First-principles data

Q: What does SevenNet-l3i5 (machine-learned potential) give for 6H-Ba4Ta2O9 (space group #176) (+1.2% [1-100] uniaxial strain)?
A: The E_strain is 0.714 meV atom⁻¹ and the uniaxial normal stress (compression negative) is 1.064 GPa.

Q: What does GGA-PBEsol give for tetragonal Ba2MgS2Br2 (space group #139) (+1.2% (001) biaxial strain)?
A: The E_strain is 2.194 meV atom⁻¹ and the mean biaxial stress (tension positive) is 1.004 GPa.

Task: estimate the r²SCAN result for PdInF6 (space group P-1) (+2.4% uniaxial strain along [100], other dimensions held).
Answer: E_strain 0.118 meV atom⁻¹ and uniaxial normal stress (compression negative) 1.000 GPa

Task: estimate the PET-OMat-S (machine-learned potential) result for orthorhombic NdNiAl2 (space group #63) (+1% [001] uniaxial strain).
Answer: E_strain 0.510 meV atom⁻¹ and uniaxial normal stress (compression negative) 0.870 GPa

Q: What does GGA-PBEsol give for orthorhombic TiPdGe (space group #62) (+0.5% [001] uniaxial strain)?
A: The E_strain is 0.258 meV atom⁻¹ and the uniaxial normal stress (compression negative) is 1.117 GPa.

Q: What does MACE-MPA-0 (machine-learned potential) give for ZrMnIr (space group Imma) (-0.75% biaxial strain in the (001) plane)?
A: The E_strain is 1.530 meV atom⁻¹ and the mean biaxial stress (tension positive) is -2.051 GPa.

Task: estimate the PET-OMat-S (machine-learned potential) result for rhombohedral MgLa2SiO6 (space group #148) (-2.4% (0001) biaxial strain).
Answer: E_strain 14.46 meV atom⁻¹ and mean biaxial stress (tension positive) -8.874 GPa

Q: What does PET-MAD-S 1.6 (machine-learned potential) give for orthorhombic LiMgIr4Sn4 (space group #25) (+0.75% (001) biaxial strain)?
A: The E_strain is 1.236 meV atom⁻¹ and the mean biaxial stress (tension positive) is 1.387 GPa.

Task: estimate the SG4 result for rhombohedral Zr5Si4 (space group #166) (+2.25% biaxial strain parallel to (0001), zero out-of-plane strain) (remark: doubtful).
Answer: E_strain 14.97 meV atom⁻¹

Task: estimate the PET-OMAD-S+D3(BJ) (machine-learned potential) result for cubic SnHg3S4 (space group #215) (+2% (001) biaxial strain).
Answer: E_strain 0.168 meV atom⁻¹ and mean biaxial stress (tension positive) 0.129 GPa

Q: What does EAM (force field) give for L12 Pt3Ag (-0.5% [110] uniaxial strain)?
A: The E_strain is 0.232 meV atom⁻¹ and the uniaxial normal stress (compression negative) is -0.997 GPa.

Task: estimate the vdW-DF2 result for orthorhombic TaNbAs2 (space group #44) (-1.2% (001) biaxial strain).
Answer: E_strain 4.361 meV atom⁻¹ and mean biaxial stress (tension positive) -3.043 GPa

Q: What does SevenNet-l3i5 (machine-learned potential) give for rhombohedral nickel titanium oxide (space group #155) (-4.5% (0001) biaxial strain) (remark: not the ground state)?
A: The E_strain is 40.02 meV atom⁻¹ and the mean biaxial stress (tension positive) is -14.45 GPa.

Task: estimate the MACE-MPA-0 (machine-learned potential) result for rhombohedral Mn4GaGe3 (space group #146) (+3.6% biaxial strain parallel to (10-10), zero out-of-plane strain).
Answer: E_strain 26.03 meV atom⁻¹ and mean biaxial stress (tension positive) 7.683 GPa

Q: What does SevenNet-0 (machine-learned potential) give for tetragonal MgLa2Zn3 (space group #123) (shear strain of +4.5% between the [110] and [001] directions)?
A: The E_strain is 2.254 meV atom⁻¹ and the shear stress is 0.693 GPa.

Task: estimate the PET-OMat-S (machine-learned potential) result for V2PdCu (space group P4/mmm) (+3% shear strain between [001] and [110]).
Answer: E_strain 3.950 meV atom⁻¹ and shear stress 3.155 GPa

Task: estimate the SevenNet-0 (machine-learned potential) result for TiPdAu6 (space group C2/m) (+1% uniaxial strain along [100]).
Answer: E_strain 0.248 meV atom⁻¹ and uniaxial normal stress (compression negative) 0.454 GPa

Task: estimate the r²SCAN result for tetragonal tantalum monoarsenide (space group #109) (+2% uniaxial deformation along [100], cell otherwise fixed).
Answer: E_strain 6.055 meV atom⁻¹ and uniaxial normal stress (compression negative) 5.499 GPa

Task: estimate the PET-OMat-S (machine-learned potential) result for tetragonal Fe6InSb (space group #123) (+3.6% biaxial strain parallel to (001), zero out-of-plane strain).
Answer: E_strain 25.19 meV atom⁻¹ and mean biaxial stress (tension positive) 7.273 GPa

Task: estimate the SG4 result for cubic AuCu (space group #221) (-2.4% (001) biaxial strain) (remark: doubtful: the k-mesh, or the interpolation on it, may be too coarse).
Answer: E_strain -3.848 meV atom⁻¹

Task: estimate the MACE-MPA-0 (machine-learned potential) result for MgCd2Te3 (space group Cc) (+0.5% uniaxial strain along [010]).
Answer: E_strain 0.091 meV atom⁻¹ and uniaxial normal stress (compression negative) 0.162 GPa

Q: What does SevenNet-l3i5 (machine-learned potential) give for orthorhombic SnGe3Se3Te (space group #38) (+1% (100) biaxial strain)?
A: The E_strain is 0.993 meV atom⁻¹ and the mean biaxial stress (tension positive) is 0.611 GPa.

Task: estimate the PET-OMat-S (machine-learned potential) result for orthorhombic BaSr2Hg4 (space group #71) (-4.5% biaxial strain parallel to (001), zero out-of-plane strain).
Answer: E_strain 27.56 meV atom⁻¹ and mean biaxial stress (tension positive) -3.196 GPa

Task: estimate the PET-OMAD-S+D3(BJ) (machine-learned potential) result for 4H-gallium(II) selenide (+2.4% [1-100] uniaxial strain).
Answer: E_strain 3.433 meV atom⁻¹ and uniaxial normal stress (compression negative) 1.979 GPa

Q: What does PET-OMat-S (machine-learned potential) give for monoclinic MgMnO2 (space group #11) (shear strain of +1.5% between the [100] and [010] directions)?
A: The E_strain is 0.533 meV atom⁻¹ and the shear stress is 1.094 GPa.

Q: What does rev-vdW-DF2 give for trigonal Ge2Ga2Te5 (space group #164) (-1% (0001) biaxial strain) (remark: doubtful)?
A: The E_strain is 1.615 meV atom⁻¹.

Q: What does PET-OMAD-S (machine-learned potential) give for orthorhombic HfCoGe (space group #62) (+1% [010] uniaxial strain)?
A: The E_strain is 0.558 meV atom⁻¹ and the uniaxial normal stress (compression negative) is 1.252 GPa.

Task: estimate the PET-OMat-S (machine-learned potential) result for monoclinic Ti3Se4 (space group #12) (-0.75% [001] uniaxial strain).
Answer: E_strain 0.242 meV atom⁻¹ and uniaxial normal stress (compression negative) -0.508 GPa

Task: estimate the PET-OMAD-S (machine-learned potential) result for monoclinic Pb3Be3S2Se4 (space group #8) (+1.5% uniaxial deformation along [010], cell otherwise fixed).
Answer: E_strain 1.083 meV atom⁻¹ and uniaxial normal stress (compression negative) 0.956 GPa

Q: What does PET-MAD-S 1.6 (machine-learned potential) give for monoclinic ditungsten pentoxide (space group #15) (-2% (001) biaxial strain)?
A: The E_strain is 10.82 meV atom⁻¹ and the mean biaxial stress (tension positive) is -6.706 GPa.

Q: What does PET-OMat-S (machine-learned potential) give for tetragonal Pt5Sn2 (space group #123) (+1% [110] uniaxial strain)?
A: The E_strain is 0.967 meV atom⁻¹ and the uniaxial normal stress (compression negative) is 1.637 GPa.

Task: estimate the GGA-PBEsol result for orthorhombic AgSbSe (space group #62) (-0.8% [001] uniaxial strain).
Answer: E_strain 0.142 meV atom⁻¹ and uniaxial normal stress (compression negative) -0.191 GPa